DFT results

rhombohedral K3Tl3MnO8 in No. 166; DFT-HSE06; calculated band gap E_g 2.27 eV
monoclinic C4H6N6O in No. 9; r2SCAN+rVV10; calculated band gap E_g 4.41 eV